First-principles data

## the reaction AlH2Br* → AlH2* + Br* on Al-terminated Al3Ta(110)
r²SCAN+rVV10//rev-vdW-DF2 results
remark: this method puts whole depositions too far uphill
reaction energy (each species adsorbed separately): 0.59 eV